Computed values

transition-state theory on optB88-vdW//r2SCAN+rVV10 gives the reaction O-H* + HfCl4 → O-HfCl3* + HCl at a full inhibitor layer of (tert-butyl)(dimethylamino)dimethylsilane (bound by SiMe2(tBu)(NMe2) + H* → SiC6H15* + C2H7N; 2.1 per nm²) on a-SiO2 with an OH site density of 4.1 sites/nm² (cell footprint 1.45 nm², gas pressure set to 10 Pa) (remark: not checked against measurements; one patch of a glass that a learned potential made; the slab has a lower form; with estimated vibrations) a log10 of the net rate per site in s⁻¹ at 150 °C, ignoring competing reactions of 0.6, a log10 of the net rate per site in s⁻¹ at 250 °C, ignoring competing reactions of 0.3 and a log10 of the net rate per site in s⁻¹ at 350 °C, ignoring competing reactions of 0.2.
r2SCAN+rVV10 predicts that the reaction Ru(tmm)(CO)3 → C7H5O3Ru* + H* (by C-H scission; Ru(tmm)(CO)3 = tricarbonyl(trimethylenemethane)ruthenium) at a full inhibitor layer of 3-hexyne (bound by hexyne → C6H9* + ½ H2; 3.0 per nm²), less one molecule per cell, on bare Pt(111) (1.67 nm² cell) has an atoms-in-molecules (AIM) charge of the reacting C atom at the transition state of -0.23 e and an atoms-in-molecules (AIM) charge of the reacting H atom at the transition state of 0.04 e.
optB88-vdW//r2SCAN+rVV10 gives the reaction HfCp(NMe2)3 → C11H22HfN3* + H* (by C-H scission; HfCp(NMe2)3 = (cyclopentadienyl)tris(dimethylamido)hafnium) at a full inhibitor layer of butyltrihydroxysilane (bound by Si(nBu)(OH)3 → SiC4H11O3* + ½ H2; 5.4 per nm²), less one molecule per cell, on clean tungsten (110) surface (1.48 nm² supercell) (remark: not checked against measurements; from a constrained structure, not a true saddle; the reference layer relaxed to a lower form) an ETS relative to the separated reactants of 5.38 eV, an activation energy Ea referenced to the adsorbed state of 6.36 eV and a change in transition-state energy on inhibition, inhibited minus uninhibited, most favourable site on each surface of 7.90 eV.
r2SCAN+rVV10 predicts that tricarbonyl(2,3-dimethylbutadiene)ruthenium adsorbed on OH-passivated 4H-SiC(0001) (one Si–OH bond per topmost Si) (0.98 nm² supercell) (remark: on the hexagonally stacked one of this polytype's two terraces) has a supercell dipole moment change due to adsorption, positive when the positive end points to the vacuum of -0.05 e Å, a ZPE correction to E_ads of 0.02 eV and a harmonic ΔS of adsorption at 250 °C and 1 bar of -193 J/(mol K).
transition-state theory on r2SCAN+rVV10 gives the reaction CH3O3S* → CH3* + O3S* at a full inhibitor layer of methanesulfonic acid (bound by MeSO3H → CH3SO3* + ½ H2; 5.9 per nm²) on clean molybdenum (110) surface (1.54 nm² supercell) (remark: this method missed its lab check on layers' densities and losses; from a constrained structure, not a true saddle; its electronic state is in doubt; other bonds change too; the path was followed in a higher electronic state; the saddle may be that of another motion; with estimated vibrations) a log10 A_fwd (pre-exponential in s⁻¹, T = 250 °C) of 13.5 and a base-10 logarithm of the forward rate constant in s⁻¹ at 250 °C of -0.6.
rev-vdW-DF2//r2SCAN+rVV10 predicts that the reaction C4H9S* → C4H9* + S* at a full inhibitor layer of butanethiol (bound by BuSH → C4H9S* + H*; 3.6 per nm²) on pristine Si–Co–Si trilayer-terminated CoSi2(111) (1.10 nm² supercell) (remark: r2SCAN+rVV10 missed its lab check on layers' densities and losses) has an activation barrier of 1.39 eV.
HSE06-D3(BJ)//r2SCAN+rVV10 gives MoF6 adsorbed on (-111) facet of monoclinic HfO2 bearing 2.3 terminal and 2.3 bridging hydroxyl (OH) groups per square nanometer (1.31 nm² supercell) (remark: not checked against measurements; includes a rearrangement of the surface; the adsorbed molecule has a nearly broken bond; the reference surface relaxed to a lower form) a non-dissociative adsorption energy (negative if bound) of -2.52 eV.
transition-state theory on r2SCAN+rVV10 predicts that the reaction [C2H5O]* + Ru(EtCp)(dmpd) → dmpd* + [C2H5O]Ru(EtCp) (Ru(EtCp)(dmpd) = (2,4-dimethylpentadienyl)(ethylcyclopentadienyl)ruthenium) at a full inhibitor layer of ethanol (bound by EtOH → C2H5O* + ½ H2; 5.7 per nm²), less one molecule per cell, on clean ruthenium (0001) surface (cell footprint 1.57 nm², gas pressure set to 10 Pa) (remark: not checked against measurements; from a constrained structure, not a true saddle; the separated products may be too high; with estimated vibrations) has a log10 of the net rate per site in s⁻¹ at 150 °C, ignoring competing reactions of -31.4, a log10 of the net rate per site in s⁻¹ at 250 °C, ignoring competing reactions of -25.6 and a log10 of the net rate per site in s⁻¹ at 350 °C, ignoring competing reactions of -21.6.
transition-state theory on optB88-vdW//r2SCAN+rVV10 gives H2 adsorbed on Cu2O(100) with 5.6 bridging OH per nm² (a model of copper's native oxide), carrying the product of O-H* + Ru(EtCp)(NC4H4) → O-Ru(EtCp)* + pyrrole (1.43 nm² cell) (remark: not checked against measurements; the precursor's own reaction is doubtful) an Arrhenius activation energy for molecular desorption (250 °C) of 0.04 eV, a log10 k_des (k_des in s⁻¹) for desorption of the intact molecule at 150 °C of 12.7, a log10 k_des (k_des in s⁻¹) for desorption of the intact molecule at 250 °C of 12.8, a log10 k_des (k_des in s⁻¹) for desorption of the intact molecule at 350 °C of 12.8 and a log10 k_des (k_des in s⁻¹) for desorption of the intact molecule at 450 °C of 12.9.
HSE06-D3(BJ)//r2SCAN+rVV10 gives the reaction C5H7O2* + H2O → Hacac + OH* at a full inhibitor layer of acetylacetone (enol) (bound by Hacac + OH* → C5H7O2* + H2O; 3.6 per nm²) on a-Al2O3 with an OH site density of 7.2 sites/nm² (1.11 nm² supercell) (remark: r2SCAN+rVV10 missed its lab check on layers' densities and losses; one patch of a glass that a learned potential made; the gaseous product is hardly bound there; the slab has a lower form) a final-state energy with products adsorbed, relative to reactants at infinite separation of 0.52 eV.
optB88-vdW//r2SCAN+rVV10 predicts that the reaction C4H7O* + H2 → butanal + H* at a full inhibitor layer of butanal (bound by butanal → C4H7O* + ½ H2; 6.1 per nm²) on clean cobalt (0001) surface (1.47 nm² supercell) (remark: r2SCAN+rVV10 missed its lab check on layers' densities and losses; the reference surface relaxed to a lower form; the surface rearranged as it relaxed) has a reaction energy including product desorption, relative to the separated reactants of 0.24 eV and an overall reaction energy, separated reactants to separated products (annealed surface) of 0.20 eV.
transition-state theory on optB88-vdW//r2SCAN+rVV10 predicts that (benzene)(1,3-cyclohexadiene)ruthenium adsorbed on TiN(111) covered by a complete O layer continuing the N sublattice, with H on one third of the O atoms (0.93 nm² supercell) (remark: not checked against measurements) has an Arrhenius activation energy for molecular desorption (250 °C) of 0.92 eV, a log10 k_des (k_des in s⁻¹) for desorption of the intact molecule at 150 °C of 6.5, a log10 k_des (k_des in s⁻¹) for desorption of the intact molecule at 250 °C of 8.6, a log10 k_des (k_des in s⁻¹) for desorption of the intact molecule at 350 °C of 10.0 and a log10 k_des (k_des in s⁻¹) for desorption of the intact molecule at 450 °C of 11.0.
optB88-vdW//r2SCAN+rVV10 predicts that the reaction HfCl4 → HfCl4* (between the inhibitors) at a full inhibitor layer of p-toluidine (bound by toluidine → C7H8N* + ½ H2; 4.0 per nm²), less one molecule per cell, on clean copper (111) surface (1.48 nm² supercell) (remark: not checked against measurements; the inhibitors move aside, over an unknown barrier; the top may be a constrained point on the way into the layer) has an ETS relative to the separated reactants of 0.06 eV and an activation energy Ea referenced to the adsorbed state of 0.70 eV.
r2SCAN+rVV10 gives H2 adsorbed on amorphous Si3N4 with 4.3 NH2 and 4.3 NH per nm², carrying the product of N-H* + Ru(dmpd)2 → N-Ru(dmpd)* + Hdmpd (1.16 nm² cell) (remark: one patch of a glass that a learned potential made; the precursor's own reaction is doubtful; the slab has a lower form) a supercell dipole moment change due to adsorption, positive when the positive end points to the vacuum of 0.12 e Å, a ZPE correction to E_ads of 0.17 eV and a harmonic ΔS of adsorption at 250 °C and 1 bar of -127 J/(mol K).
transition-state theory on optB88-vdW//r2SCAN+rVV10 gives the reaction Si-H* + Ru(tmm)(CO)3 → Si-Ru(CO)3(tmm·H)* (Ru(tmm)(CO)3 = tricarbonyl(trimethylenemethane)ruthenium) on Si(110) at 1 ML H coverage (one H on every top-layer Si) (cell footprint 1.25 nm², gas pressure set to 10 Pa) (remark: r2SCAN+rVV10 missed its lab check on sticking probabilities; from a constrained structure, not a true saddle; the product can fall back, so it assumes a further step that takes 1 s; with estimated vibrations) a log10 of the net rate per site in s⁻¹ at 150 °C, ignoring competing reactions of -14.1, a log10 of the net rate per site in s⁻¹ at 250 °C, ignoring competing reactions of -13.8, a log10 of the net rate per site in s⁻¹ at 350 °C, ignoring competing reactions of -13.6 and a log10 of the net rate per site in s⁻¹ at 450 °C, ignoring competing reactions of -13.5.
r2SCAN+rVV10 gives the reaction Ge-H* + MoO2Cl2 → Ge-(MoO2Cl2·H)* on Si0.5Ge0.5(100)-(2×1) slab with one H adsorbed on each atom of the surface dimers (1.22 nm² supercell) (remark: not checked against measurements; one random arrangement of the alloy) a final-state energy with products adsorbed, relative to reactants at infinite separation of -0.15 eV.
ωB97M-V//r2SCAN+rVV10 predicts that the reaction Ru(acac)(CO)2* + H2 → RuH(CO)2* + Hacac on hydroxylated monoclinic ZrO2(-111), with 4.5 bridging OH per nm², carrying the product of Ru(acac)2(CO)2 → Ru(acac)(CO)2* + acac* (1.33 nm² cell) (remark: not checked against measurements; the precursor's own reaction is doubtful) has a final-state energy with products adsorbed, relative to reactants at infinite separation of 1.18 eV, a reaction energy including product desorption, relative to the separated reactants of 1.75 eV and a desorption energy of the gaseous by-product of 0.57 eV.
transition-state theory on r2SCAN+rVV10 predicts that tetrakis(dimethylamido)hafnium adsorbed on a full inhibitor layer of bis(dimethylamino)dimethylsilane (bound by SiMe2(NMe2)2 + H* → SiC4H12N* + C2H7N; 2.0 per nm²), less one molecule per cell, on model native oxide of Mo: a-MoO3, 4.1 OH nm⁻² (1.46 nm² supercell) (remark: not checked against measurements; one patch of a glass that a learned potential made; with estimated vibrations) has an Arrhenius activation energy for molecular desorption (250 °C) of 1.98 eV, a log10 of the prefactor of molecular desorption in s⁻¹ at 250 °C of 20.4, a log10 k_des (k_des in s⁻¹) for desorption of the intact molecule at 150 °C of -3.2, a log10 k_des (k_des in s⁻¹) for desorption of the intact molecule at 250 °C of 1.3 and a log10 k_des (k_des in s⁻¹) for desorption of the intact molecule at 350 °C of 4.4.
ωB97M-V//r2SCAN+rVV10 predicts that the reaction O-H* + Hf(MeCp)2Me(OMe) → O-Hf(MeCp)2Me* + MeOH (Hf(MeCp)2Me(OMe) = methoxo(methyl)bis(methylcyclopentadienyl)hafnium) on a-InGaZnO4 with an OH site density of 6.9 sites/nm² (1.16 nm² supercell) (remark: not checked against measurements; one patch of a glass that a learned potential made; the slab has a lower form) has a final-state energy with products adsorbed, relative to reactants at infinite separation of -1.98 eV, a reaction energy including product desorption, relative to the separated reactants of -0.83 eV and a desorption energy of the gaseous by-product of 1.14 eV.
transition-state theory on HSE06-D3(BJ)//r2SCAN+rVV10 gives the reaction O-[C6H11]* + MoO2Cl2 → O-MoOCl2(O[C6H11])* at a full inhibitor layer of 3-hexyne (bound by hexyne + H* → C6H11*; 2.7 per nm²) on amorphous WO3 with an OH density of 4.1 nm⁻², as a model of native W oxide (cell footprint 1.46 nm², gas pressure set to 10 Pa) (remark: not checked against measurements; a surface atom is drawn up, over an unknown barrier; from a constrained structure, not a true saddle; its electronic state is in doubt; one patch of a glass that a learned potential made; the product can fall back, so it assumes a further step that takes 1 s; with estimated vibrations) a log10 of the net rate per site in s⁻¹ at 250 °C, ignoring competing reactions of -17.7, a log10 of the net rate per site in s⁻¹ at 400 °C, ignoring competing reactions of -16.9 and a log10 of the net rate per site in s⁻¹ at 550 °C, ignoring competing reactions of -16.3.
transition-state theory on optB88-vdW//r2SCAN+rVV10 predicts that the reaction Ru(tmm)(CO)3 → RuC7H6O3* (in which the surface's O-H bond parts; Ru(tmm)(CO)3 = tricarbonyl(trimethylenemethane)ruthenium) at a full inhibitor layer of butanethiol (bound by BuSH + OH* → C4H9S* + H2O; 5.8 per nm²) on (0001) facet of hexagonal La2O3 bearing 10.0 hydroxyl (OH) groups per square nanometer (cell footprint 1.20 nm², gas pressure set to 10 Pa) (remark: not checked against measurements; from a constrained structure, not a true saddle; the final products' energy is unknown; the slab has a lower form; the surface has many forms, and lower ones may exist; with estimated vibrations) has a log10 of the net rate per site in s⁻¹ at 150 °C, ignoring competing reactions of -67.7, a log10 of the net rate per site in s⁻¹ at 250 °C, ignoring competing reactions of -55.0 and a log10 of the net rate per site in s⁻¹ at 350 °C, ignoring competing reactions of -46.4.
transition-state theory on r2SCAN+rVV10 (no better than guessing on published processes) predicts that the initial uptake of (cyclopentadienyl)tris(dimethylamido)hafnium with no inhibitor on bare NiSi(010), in the setting Pnma, whose b is the shortest axis versus amorphous SiO2 with 4.1 OH per nm² (precursor gas at 10 Pa) (remark: this method missed its lab check on sticking probabilities; first steps on ideal surfaces, not a film's selectivity; one patch of a glass that a learned potential made; the limits are for a further step that takes 1 s or no time; the slab has a lower form; this approach missed its lab check on selectivity; uptake on NiSi(010) may be too high) has a lower bound on log10 of the NiSi(010):SiO2 uptake-rate ratio at 350 °C of -1.9 and an upper estimate of the log10 relative uptake rate, NiSi (010) versus SiO2, at 350 °C of 0.0.
rev-vdW-DF2//r2SCAN+rVV10 predicts that the reaction MoOCl4 → MoOCl3* + Cl* on distorted bare cubic TaN(100) surface (1.54 nm² supercell) (remark: r2SCAN+rVV10 missed its lab check on barriers; a structure isn't fully relaxed; its electronic state is in doubt; other bonds change too; the ideal slab's distortion is peculiar to this cell) has an ETS relative to the separated reactants of -6.31 eV and a highest barrier measured from an on-path minimum of 0.48 eV.